Q: What does r2SCAN ΔSCF give for an In atom (neighbours O at 2.13, 2.13, 2.14, 2.16, 2.30 and 2.42 Å; nearest metal Zn at 3.01 Å) in amorphous InGaZnO4 (cooled at 270 K/ps) (defect-free, quenched sample 4) (remark: not checked against measurements; a learned potential made the glass)?
A: The XPS chemical shift ΔEb of the In 3d level relative to its mean in the defect-free film is 0.00 eV.

Q: What does r2SCAN ΔSCF give for bismuth at the indium position in bixbyite indium(III) oxide (charge +2, on the In site with 6 O at 2.18 Å, atom: In with 6 O at 2.10 to 2.30 Å, 3.4 Å from the defect) (remark: such values missed their lab check, which had only other elements)?
A: The indium 3d core-electron binding energy minus its value at the same site in the defect-free lattice is 0.83 eV, the In 3d core-level binding energy shift relative to the average over In sites in the perfect crystal is 0.85 eV, the initial-state In 3d binding-energy shift with respect to the corresponding site in the pristine crystal is 0.85 eV and the final-state relaxation contribution to the In 3d BE shift from the perfect-lattice value at the same site is -0.02 eV.